Simulation summary

formula; symmetry; functional; result; measured
Cs3KPb4O6; R3; DFT (r2SCAN); calculated band gap 2.12 eV; -
Sr2IrRuFe2Ge4; C222; DFT-PBEsol; "density of states within about 0.4 eV of the Fermi level 0.728 states/eV per atom; spin polarisation near the Fermi level -45.68 %; shear modulus (Hill average) 52.72 GPa; Young's modulus (Hill average) 133.1 GPa; highest zone-centre vibration of the computed cell 288.3 cm⁻¹; largest spin moment on one atom 1.312 μB"; -
Zr2Al; I4/mmm; DFT (r2SCAN); phonon-limited resistivity at 300 K 32.0 μΩ cm; Zr2Al (phase not stated): resistivity 80 μΩ cm (293 K)
Rb2HgSe; Fm-3m; evGW0@r²SCAN; calculated smallest direct gap 3.159 eV; -